First-principles data

Within PBEsol, a single Ta adatom on Rh(111) is found to have a nearest-neighbour distance to Rh at the preferred adsorption site of 2.32 Å, a height h at the preferred adsorption site, above the top atom of the clean surface of 1.73 Å, a Bader charge at the most stable site of 1.04 e, a magnitude of the Hirshfeld atomic spin population N↑ − N↓ of the adatom at the minimum-energy site of 0.00 Bohr magnetons and an E$_{hcp}$ − E$_{fcc}$ of -0.231 eV.